{"formula": "nickel disilicide", "sg": "Fm3̄m", "case": "bound O–vacancy pair, with the vacancy on the Si site,, relative to the vacancy-free host, O adjacent to 1 Si and 2 Ni, H₂O as O source and H₂ as by-product, pure Si as reservoir for the removed Si", "xc": "r2SCAN+rVV10 on rescaled r2SCAN geometries", "remark": "not checked against measurements", "solution energy E_sol excluding zero-point energy [eV]": 1.47, "solution energy with zero-point vibrational energy (ZPVE) evaluated at the r2SCAN level [eV]": 1.24}
{"formula": "gallium phosphide", "case": "Ru_Ga, charge -1, spin 1, about C3v symmetry, nucleus: Ga with 4 P at 2.37 to 2.38 Å, 3.84 Å from the atom with the most spin, mean of 3 alike", "xc": "HSE06", "remark": "the ground state is unsure", "atomic spin population (Voronoi partitioning) [electrons]": 0.020, "net s-electron spin within the atom's projector augmented-wave sphere [electrons]": 0.008, "Np↑ − Np↓ in the atom's PAW sphere [electrons]": 0.010, "d-projected spin magnetization within the atom's PAW sphere [electrons]": 0.002}
{"formula": "InGaZnO₄ quenched into the amorphous state at 270 K ps⁻¹", "case": "O atom (bonded to 1 Ga and 2 Zn; 2.88 Å from the defect) at an O vacancy holding one H (charge -1; as H on metal; the missing O was bonded to 1 In, 1 Ga and 2 Zn; nearest metals Ga at 1.7 Å, Zn at 1.9 Å, In at 2.1 Å, Zn at 2.2 Å and Zn at 3.4 Å)", "xc": "r2SCAN", "remark": "not checked against measurements; a learned potential made the glass; metals trap two of the electrons, and in HSE06 such forms are almost never as stable as charge +1; without the cell's charged background, about 0.2 eV higher per unit of positive charge; with the core hole its sign may differ", "O 1s BE shift (initial state only) vs. mean O BE of the defect-free film [eV]": -0.46, "change in the atom's initial-state O 1s binding energy on introducing the defect [eV]": -0.21}
{"formula": "β-gallium oxide", "case": "Ca_Ga-Sn_Ga pair, q = +1, S = 1/2, 6-fold and 6-fold coordinated Ga sites with mean O–Ga distances of 2.00 and 2.00 Å, approximate C1 symmetry", "xc": "DD-PBE0 on HSE06 geometries", "total spin-up minus spin-down population of the Ca atoms [electrons]": 0.00, "total spin-up minus spin-down population of the Ga atoms [electrons]": -0.01, "total spin-up minus spin-down population of the O atoms [electrons]": 1.01, "total spin-up minus spin-down population of the Sn atoms [electrons]": 0.00}
{"formula": "4H-silicon carbide", "case": "N_C-Nᵢ pair, charge-state-specific ground-state geometry", "xc": "HSE06", "remark": "not checked against measurements", "lowest principal value of the force dipole tensor at defect charge q = +1, Fermi level at the top of the valence band (positive when it dilates the crystal) [eV]": 2.4, "middle eigenvalue of the elastic dipole tensor, charge state +1, EF at the valence band maximum (positive for lattice expansion) [eV]": 5.6, "P1 in the +1 charge state for EF = Ev (elastic dipole principal values ordered P1 ≥ P2 ≥ P3, positive for dilatation of the crystal) [eV]": 27.3}
{"formula": "N diffusion along the coincidence interface of Ru(0001) with N-terminated TiN(111)", "case": "16:13 supercell match, relative rotation 13.9°, with the strain (0.3% and 0.3%) applied to TiN", "xc": "RPBE", "remark": "the same calculation in r2SCAN missed its lab check; an idealized interface; some host atoms leave their sites in the lowest form", "N interstitial migration barrier along [21̄1̄0] [eV]": 1.58, "N interstitial migration barrier along [011̄0] [eV]": 1.58}
{"formula": "mixed Cl/F-terminated Ge(100)-(2×1), made from the one-Cl-per-dimer-atom surface by replacing 6.3 Cl per nm² with F", "case": "reaction Cl(surface) + 1/2 F2(g) → F(surface) + 1/2 Cl2(g), simulation cell with a 1.28 nm² cross-section parallel to the surface", "xc": "RPBE//r2SCAN+rVV10", "remark": "r2SCAN+rVV10 missed its lab check on metals", "average reaction energy from zero to this coverage [eV]": -1.54}
{"formula": "reaction cyclo[C(CH₃)(SiCl₃)CHCHCHCH]* → cyclo[C(CH₃)(SiCl₂)CHCHCHCH]* + Cl* on Si-terminated ZrSi₂(021) (axes c < a < b)", "xc": "harmonic transition-state theory on RPBE//rev-vdW-DF2", "remark": "the reactant is unbound in this method, so this means little", "log10 k_fwd (s⁻¹) at 200 °C": -2.1, "log10 k_fwd (s⁻¹) at 300 °C": 0.5, "log10 k_fwd (s⁻¹) at 400 °C": 2.4}
{"formula": "TiN", "sg": "Fm-3m", "case": "cleavage through a sheet of Ir on Ti sites in the (100) plane, 2.79 Ir per nm² or 1 per 4 primitive cells of the plane, neutral cell, cut between atomic planes 2.12 Å apart, with Ti and N outermost on both sides", "xc": "r2SCAN", "tensile stress across the cleavage plane when rigidly opened by 0.25 Å [GPa]": 27.8, "tensile stress across the cleavage plane when rigidly opened by 0.34 Å [GPa]": 29.0, "tensile stress across the cleavage plane when rigidly opened by 0.45 Å [GPa]": 27.9, "tensile stress across the cleavage plane when rigidly opened by 0.65 Å [GPa]": 21.5, "tensile stress across the cleavage plane when rigidly opened by 0.9 Å [GPa]": 14.8, "tensile stress across the cleavage plane when rigidly opened by 1.4 Å [GPa]": 6.21}
{"formula": "H-doped MgZnO₂ (Pmc2₁), 6.25% H_O, 2.6×10²¹ cm⁻³", "case": "ordered alloy, periodic array of neutral dopants, site beside 2 Mg and 2 Zn, at the undoped r2SCAN lattice, site symmetry m", "xc": "r2SCAN", "remark": "not checked against measurements; another form is close in energy, and other methods may prefer it", "avg. NN bond length at the H atom [Å]": 2.068, "shortest distance from H to an atom in its first coordination shell [Å]": 1.923, "d_max(H–NN) [Å]": 2.236, "distance of H from the ideal lattice position [Å]": 0.14, "mean NN distance dNN of the replaced atom (undoped host) [Å]": 1.977, "average relative change in lattice parameter for an unconstrained cell [%]": 0.406}
{"formula": "clean (2 × 1) Si(001) surface", "case": "band of the wag of SnH2 bonded to Ge (one mode per cell) at the reacting site after the step SnH4(g) → SnH3* + H* (at neighbouring atoms of two dimers in one row (bare Si and bare Ge)), cell covering 2.4 square nanometres", "xc": "r2SCAN+rVV10", "remark": "not checked against measurements; the product may have lower forms", "absolute IR intensity A per cell (E-field perpendicular to the surface) [km/mol]": 22}
{"formula": "gas-phase reaction CuMe → Cu + Me", "xc": "a collision-limit estimate on CCSD(T)//PBE0-D3(BJ)", "remark": "not checked against measurements; the program warned about an electronic state", "upper-limit estimate of log10(k∞ / s⁻¹) at T = 200 °C": -11.1, "upper-limit estimate of log10(k∞ / s⁻¹) at T = 300 °C": -6.3, "upper-limit estimate of log10(k∞ / s⁻¹) at T = 400 °C": -3.0}
{"formula": "the gas-phase ligand exchange BBr3 + SiH2Cl2 → BHBr2 + SiHBrCl2", "xc": "ωB97M-V//ωB97X-D3(BJ)", "Eckart transmission coefficient for the highest-energy transition state at 100 °C": 1, "Eckart transmission coefficient for the highest-energy transition state at 200 °C": 1, "Eckart transmission coefficient for the highest-energy transition state at 300 °C": 1, "Eckart transmission coefficient for the highest-energy transition state at 400 °C": 1}
{"formula": "aqueous [Mn(C3H4N2)2(H2O)5]²⁺", "case": "pentagonal bipyramidal, sextet, ligand bound by 2 ring N, protonated at ring N ×2; ligand, in any protonation state: pyrazole", "xc": "ωB97M-V/SMD//B3LYP-D4 with no outer waters", "ε_HOMO [eV]": -9.321, "LUMO energy (may be a diffuse state) [eV]": 0.482, "implicit-solvent free energy of solvation [kJ mol⁻¹]": -761.7, "dipole moment (origin at the center of mass) [D]": 2.38}
{"formula": "periodic bulk crystal of CuCl", "sg": "F-43m", "case": "etch reaction CuCl(s) + NH3(g) → CuCl(NH3)(g)", "xc": "r2SCAN+rVV10", "net reaction energy per atom removed [eV]": 0.57}
{"formula": "lone W adatom on an Ag-doped W(110) surface (1/4 of top-layer sites substituted)", "xc": "r2SCAN+rVV10", "remark": "not checked against measurements; the added element's arrangement is assumed", "activation barrier for atomic exchange between the adatom and the surface layer [eV]": 1.894}
{"formula": "reaction Ni(EtCp)2* → Ni(EtCp)* + (EtCp)* on Ni/Si-terminated NiSi(111) precovered with 2.6 Si per nm²", "case": "1.54 nm² of surface per periodic cell", "xc": "optB88-vdW//rev-vdW-DF2", "remark": "the same calculation in rev-vdW-DF2 missed its lab check on clean surfaces' barriers; DFT didn't follow the whole path", "activation energy from the adsorbed reactant [eV]": 1.33, "energy of the activated complex relative to the reactant in the gas phase [eV]": -0.59}
{"formula": "interstitial H near the interface of pseudomorphic Ge on Si(001)", "case": "Δz = 4.1 Å into Si from interface 1, 2 Si bonded in the +1 state, 1 Si in the -1 state", "xc": "TASK", "remark": "one site in one model; one charge is only metastable; its depth differs with its charge; the same calculation in HSE06 missed its lab check", "(+1/0) charge transition level above the Ge VBM [eV]": -0.16, "(+1/-1) charge transition level above the Ge VBM [eV]": -0.25}
{"formula": "zirconium nitride", "sg": "Fm3̄m", "case": "(110) biaxial tension, equal in-plane strains, zero out-of-plane normal stress", "xc": "r2SCAN", "remark": "not checked against measurements; in r2SCAN an instability sets in before the peak", "biaxial σ_ideal (true stress, first peak) [GPa]": 51.5, "engineering strain at the ideal biaxial strength [%]": 26, "ideal biaxial strength normalised to the biaxial modulus (σ_max/M)": 0.102}
{"formula": "tantalum nitride", "sg": "P6̄2m", "case": "Mg diffusion by exchange with a vacancy, on the Ta sublattice, in a pair with one Ta vacancy", "xc": "PBEsol on r2SCAN geometries", "remark": "the same calculation in r2SCAN missed its lab check; may not be converged with the cell's size", "Q at fixed vacancy concentration [eV]": 4.48}
{"formula": "amorphous SiO₂ with an orthorhombic Hf₀.₅Zr₀.₅O₂(100) overlayer", "case": "Zr atom (bonded to 6 O at 1.98 to 2.25 Å; 2.5 Å from the defect's centre; 6.5 Å into the orthorhombic Hf0.5Zr0.5O2 from the other interface) at an O vacancy (charge +2; 4.5 Å into the orthorhombic Hf0.5Zr0.5O2 from the interface) in a stack", "xc": "HSE06 ΔSCF", "remark": "atoms' shifts narrowly missed their lab check; one small model of the interface; the alloy is an ordered stand-in; includes a wider rearrangement of the stack", "Zr 3d core-level binding-energy shift relative to the mean line inside the defect-free orthorhombic Hf₀.₅Zr₀.₅O₂ [eV]": 0.26}
{"formula": "one substitutional rhodium atom on the titanium sublattice 0.6 Å beneath the Si/Ti-terminated (131) facet of TiSi₂ in the C54 structure", "case": "lattice constants ordered a < b < c", "xc": "BEEF-vdW on rescaled rev-vdW-DF2 geometries", "remark": "the same calculation in rev-vdW-DF2 missed its lab check on pure metals", "Rh_Ti defect formation energy with chemical potentials from solid Rh and solid Ti [eV]": -0.36, "E_seg (vs. equivalent site 4.6 Å deep, negative when this site is preferred) [eV]": -0.69}
{"formula": "reaction AlH₃I* + Cu* → AlH₂I* + CuH* on Al/Cu-terminated θ-CuAl₂(101)", "xc": "optB88-vdW//rev-vdW-DF2", "remark": "the same calculation in rev-vdW-DF2 missed its lab check", "activation energy relative to the separately adsorbed reactants [eV]": 0.42}
{"formula": "cubic yttrium oxide", "case": "Zn_Y, Y site with 6 O ligands, mean bond length 2.28 Å, net spin moment 3 μB when the charge is +2 and 2 μB when it is +1, metastable geometry at charge +1", "xc": "DD-r2SCAN", "remark": "the same atoms are lower as another defect; the spin is unsure; the carrier changes its orbital on the way; the host also self-traps holes; such barriers missed their lab check, and real ones can be far lower", "Marcus barrier for hole capture in charge state +1 [eV]": 0.00}
{"formula": "Si DB (back bonds: 2 Si, 1 O) + H near the HfSiO₄/Si(001) interface", "case": "at a depth of 0.7 Å in Si, measured from interface 1 between its upper (001) face and HfSiO₄", "xc": "r2SCAN", "remark": "one site in one model; this method missed its lab check", "silicon-hydrogen bond length, charge state 0 [Å]": 1.483, "harmonic Si-H stretch wavenumber, charge state 0 [1/cm]": 2210, "fundamental Si-H stretch frequency (anharmonic), charge state 0 [1/cm]": 2142, "harmonic Si-D stretch wavenumber at charge state 0 [1/cm]": 1590, "Si-D stretch frequency including anharmonicity, defect charge 0 [1/cm]": 1555}
{"formula": "α-cristobalite SiO₂(101) with 4.9 single Si-OH groups per nm²", "case": "reaction O-WCl4* + AlEt3 → O-WEtCl3* + AlEt2Cl (ligand swap with a co-reactant; following O-H* + WCl5 → O-WCl4* + HCl; the grafted W is bonded to one O and one OH of the surface), cell cross-section 1.63 nm² parallel to the surface", "xc": "RPBE//r2SCAN+rVV10", "remark": "not checked against measurements; a lower path may exist", "Ea from the adsorbed state [eV]": -0.02, "transition-state energy relative to the separated reactants [eV]": 0.08, "energy barrier of the reverse surface reaction, from adsorbed products [eV]": 0.75, "max(Ej − Ei) over all states i and later states j of the reaction path, including the desorbed state [eV]": 0.10}
{"formula": "single adatom of W on the Cu(111) substrate capped with one pseudomorphic Rh layer", "xc": "transition-state theory on RPBE", "remark": "not checked against measurements; the added element's arrangement is assumed; the prefactor is assumed, and may be tenfold off", "per-path rate constant for adatom exchange with a surface atom at 25 °C [s⁻¹]": 0.0050, "per-path rate constant for adatom exchange with a surface atom at 100 °C [s⁻¹]": 6.8, "per-path rate constant for adatom exchange with a surface atom at 250 °C [s⁻¹]": 27000, "per-path rate constant for adatom exchange with a surface atom at 400 °C [s⁻¹]": 2.9e+06}
{"formula": "a Ga vacancy near the interface of pseudomorphic Al0.5Ga0.5N on GaN(0001)", "case": "4.1 Å into the Al0.5Ga0.5N from interface 1, the Ga face, (0001), of GaN against Al0.5Ga0.5N, at a site bonded to 4 N", "xc": "HSE06", "remark": "one site in one model; this method missed its lab check", "U_eff (q = -1) [eV]": 0.41, "U_eff (q = -2) [eV]": 0.35}
{"formula": "antipolar orthorhombic (Pbca) Hf0.5Zr0.5O2 with Sn on 6.25% of the cation sites", "case": "clamped to the polar phase's (111) plane at +2% biaxial strain, in its own lowest orientation, one quasi-random Hf15Zr15Sn2O64 cell", "xc": "r2SCAN+rVV10", "remark": "not checked against measurements", "energy relative to the polar orthorhombic Pca2_1 film [meV per formula unit]": 2.0}
{"formula": "the gas-phase reaction TiCl3(OSiMe3) → TiCl3 + OSiMe3", "xc": "a collision-limit estimate on CCSD(T)//PBE0-D3(BJ)", "remark": "not checked against measurements", "upper-limit estimate of log10(k∞ / s⁻¹) at T = 200 °C": -34.2, "upper-limit estimate of log10(k∞ / s⁻¹) at T = 300 °C": -24.8, "upper-limit estimate of log10(k∞ / s⁻¹) at T = 400 °C": -18.2}
{"formula": "interstitial C near the interface of nitrided SiO2 on the polar faces of 4H-SiC", "case": "5.5 Å into the amorphous SiO2 from interface 1, the Si face, (0001), of 4H-SiC against nitrided SiO2, bonded to 1 O + 1 Si at charge +2, bonded to 1 O + 2 Si at charge -1", "xc": "HISS", "remark": "one site in one model; includes a wider rearrangement of the stack; the same calculation in HSE06 missed its lab check", "(+2/0) charge transition level above the VBM of 4H-SiC [eV]": 0.79}
{"formula": "aqueous cleavage of the In-O bond of In(OH)2(H2O)-OSn(OH)3 (a cluster model of an oxide of In, Ga, Zn or Sn, such as IGZO or ITO) by water", "case": "pure-water hydrolysis, 3 explicit water molecules added", "xc": "ωB97M-V/SMD//B3LYP-D4", "remark": "this method missed its lab check; includes the metal's uptake of water; the metal may hold too few waters; forms with a further bridge, which can be much lower, were left out", "reactant complex (RC) electronic energy relative to infinitely separated reactants [kJ mol⁻¹]": -154.5, "ΔE‡ for In–O cleavage relative to separated reactants [kJ mol⁻¹]": -109.8, "electronic energy of the post-reactive complex measured from the reactants at infinite separation [kJ mol⁻¹]": -119.2}